Calculated properties

Crystal  Space group  Theory  Free path beyond which half of the heat is carried at 300 K by the Boltzmann equation in r2SCAN [nm]  Share of the heat-carrying phonons' scattering that is by four-phonon collisions at 300 K by the Boltzmann equation in r2SCAN [%]
Ac2 Sn1 Te1  I4_1/amd  r2SCAN+rVV10  57.3  12.5
Cu2 Hg1 In2 S5  Cm  DFT (r2SCAN)  14.4  31.0
MnGa2Se4  I-4  DFT (r2SCAN)  88.4  8.4
Ge1 P1 Sc2  Cmcm  DFT (r2SCAN)  27.6  10.3
Bi1 Cu3 Se4  I-42m  r2SCAN+rVV10  24.1  13.0
Al4 Gd1 Nd3 O12  Pm  DFT (r2SCAN)  20.8  7.6
Cl8 Mn3 Na1  C2/m  r2SCAN+rVV10  16.1  10.7
Cu1 Hg1 Se2  I-42d  DFT (r2SCAN)  81.4  27.7